DFT results

According to r²SCAN, Ca3Pb2Si3O11 (P3) has a net spin moment of 0.0 μB per atom.
According to Boltzmann equation in the hybrid HSE06, Ba2CdSe3 (Pnma) (temperature: 300) has a HSE06-BTE ⟨κl⟩ at 300 K of 1.01 W/mK, a min. principal κL (300 K, BTE, HSE06) of 0.71 W/mK, a lattice thermal conductivity anisotropy ratio κ_max/κ_min at 300 K (BTE, HSE06) of 2.03, an avg. phonon linewidth/frequency (300 K, BTE, HSE06) of 2.29 % and a relative weight of the Wigner coherence term in κ_lat at 300 K (BTE with the HSE06 hybrid functional) of 13.63 %.
At the r²SCAN+rVV10 level, Al2W3(PO4)2S6 (P321) shows a formation energy of -2.0 eV/atom.
According to r²SCAN+rVV10, In2Te4S (P-1) (temperature: 300) has a c-axis lattice thermal conductivity at 300 K from the Boltzmann transport equation with r2SCAN of 0.77 W/mK.